Computed values

With r²SCAN, we obtain for Mg at the Σ5 (210)[001] symmetric tilt grain boundary in fcc Rh (substituting for Rh 2.8 Å from the boundary plane, one solute atom per 0.81 nm²) (remark: this method missed its lab check) a segregation energy from a substitutional site in bulk Rh (negative if bound) of -0.09 eV.